Rh(acac)(CO)2/Al(CH3)3 thermal ALD process for Rh on Rh(111), doses: 10 Pa for 2 s then 100 Pa for 10 s, with 5 s purges, acac: acetylacetonate; a mean-field microkinetic model on optB88-vdW//rev-vdW-DF2 (worse than guessing on published processes) (remark: this model missed its lab check; the model has no sink for the precursor's carbon, so any that stays limits growth; saturation is unsure, as dense layers rebuild the surface; no growth of Rh, with solid C favoured; that may be false, as this functional puts deposition too far uphill); net Rh GPC at 100 °C 0.00 atoms/nm²